Simulation summary

Fe3Co4Al in P4/mmm, (100) surface / RPBE / E_ads(H) from RPBE -0.54 eV
Nb₈Co₈BeSr₁₅O₄₈ in P1, triclinic / r2SCAN+U / net magnetic moment μ 0.0 Bohr magnetons per atom
Bi2Mn13Ga4Si2O28 in C2/m / r2SCAN+U / K0 138 GPa
In₂Cu₂SeS₃ in C2, monoclinic, As_Se / the study of a defect (r2SCAN, against HSE06's band edges) / E_f(defect) at EF = (EV + EC)/2 for the most favorable chemical potentials 0.81 eV / E_form (lowest-energy defect site, midgap EF, growth conditions favouring the defect) 0.81 eV